r²SCAN gives Hf<sub>8</sub>Cu<sub>16</sub>Si<sub>16</sub>H (Pmm2) (nonmagnetic calculation) an energy of formation of -0.35 eV/atom.

r²SCAN+rVV10 predicts that CaPdBi (F-43m) has an energy of formation of -0.77 eV/atom.

r²SCAN+rVV10 predicts that rock-salt calcium telluride (Fm-3m) has an energy of formation of -1.93 eV/atom. In experiments on it, the formation enthalpy is -272.1 kJ/mol, or -1.41 eV/atom.

r²SCAN predicts that Hf<sub>2</sub>Ni (I4/mcm) has an energy of formation of -0.32 eV/atom.

r²SCAN predicts that Ac3Mg2NbO9 (P-3c1) has an energy of formation of -3.40 eV/atom.

r²SCAN predicts that Cu2ZrGeS4 (Pm) has an energy of formation of -0.84 eV/atom.

r²SCAN predicts that Ni<sub>3</sub>Bi<sub>2</sub>S<sub>2</sub> (C2/m) has an energy of formation of -0.32 eV/atom.

r²SCAN predicts that ordered Ba<sub>0.75</sub>Sr<sub>0.25</sub>Al<sub>2</sub> (P4/mmm) has an energy of formation of -0.25 eV/atom.

HSE06 gives rutile titanium dioxide an energy of formation of -3.18 eV/atom. In the lab, it shows a formation enthalpy of -944 kJ/mol (rutile, 298 K).

r²SCAN predicts that ScInF6 (P2/c) has an energy of formation of -3.53 eV/atom.

r²SCAN gives Ti<sub>2</sub>Hg<sub>2</sub>C (P-3m1) an energy of formation of -0.56 eV/atom.

r²SCAN predicts that Re<sub>3</sub>As<sub>7</sub> (Im-3m) has an energy of formation of -0.08 eV/atom. As measured, Re3As7 (Im-3m) has a formation enthalpy of -22.8 kcal/mol (298 K).

r²SCAN gives MgNi<sub>3</sub>B (Pm-3m) an energy of formation of -0.23 eV/atom.

r²SCAN+rVV10 predicts that Sr<sub>2</sub>CuO<sub>2</sub>Br (R-3m) has an energy of formation of -2.30 eV/atom.

r²SCAN gives CsRb3F4 (Pm-3m) an energy of formation of -2.85 eV/atom.

r²SCAN+rVV10 predicts that BaGa<sub>2</sub>SiTe<sub>6</sub> (C2/c) has an energy of formation of -0.63 eV/atom.